Task: estimate the r²SCAN+rVV10 result for Hg2ZnS3 in No. 44.
Answer: incompressibility 68 GPa

Task: estimate the DFT (r2SCAN) result for Ti4Ag9C3 in No. 166.
Answer: incompressibility 122 GPa

Q: What does DFT (r2SCAN) give for Sc2PS in No. 166?
A: The incompressibility is 102 GPa.

Q: What does r²SCAN+D4 give for Hf4AsN4Br2 in No. 160?
A: The incompressibility is 70 GPa.